1. BiGaO₃ (space group R3c, rhombohedral): r2SCAN meta-GGA heat of formation -1.6 eV per atom
2. TaW3O9F3 (space group R32): r2SCAN meta-GGA heat of formation -2.6 eV per atom